First-principles data

Crystal, Space group, Case, Functional, Remark, ω_max(Γ) [cm⁻¹]
tetragonal indium arsenate (InAsO4), "I41/a, no. 88", with the lattice vectors of BiAsO4, HSE06, without LO-TO splitting, 735